We ran HSE06 hybrid DFT on SrCaMg4N4 [P2_1/m, no. 11] and found that its formation energy from the elements is -0.70 eV/atom.